Formula  System  Functional  Remark  O-Si bond length in the transition state (breaking bond) [Å]  ν‡ (magnitude of the imaginary frequency, fixed slab) [cm⁻¹]  net atomic Bader charges summed over the adsorbate in the transition state [e]  ZPE correction to Ea,fwd [eV]
SiOC(CH3)(CHC(CH3)(O))(a) fragmentation to acac(a) + Si(a) on (100)-oriented iridium  acac: acetylacetonate  rev-vdW-DF2  the barrier may be too low, as DFT didn't follow the whole path  2.35  63  0.36  0.02
the reaction SiH2OCH3* → CH3O* + SiH2* on Si-terminated HfSi(210) (axes b < c < a)  -  rev-vdW-DF2  -  2.53  179  -0.88  -0.08